Calculated properties

Calculations on a near-interface Ga dangling bond (three N neighbours) with an extra F, Al₂SiO₅ on GaN(0001) (0.8 Å inside GaN from interface 1, Al₂SiO₅/GaN on the (0001) Ga face) with HSE06 (remark: one site in one model; the site was built around H, so may be tight; a lower structure may be missing; the passivant also bonds to other atoms; not checked against measurements) yield an E_b (>0 bound) vs. interstitial F at 5.1 Å in GaN, E_F = E_VBM(GaN) of 3.65 eV.